DFT results

## Sc2FeRuIn2 in Amm2, No. 38
PET-OMat-S (machine-learned potential) results
energy of mixing from ScRuIn and ScFeIn in the I4mm structure: 15.20 meV/atom